Ga4Li4S4SeTe3 [P1, no. 1] was studied in DFT-HSE06, where its energy of mixing from LiGaSTe and LiGaSSe in the Cc structure equals 4.889 meV/atom.

Li2Ga2S2TeSe [P1] was studied in DFT-HSE06, where its energy of mixing from LiGaSTe and LiGaSSe in the Cc structure equals 5.223 meV/atom.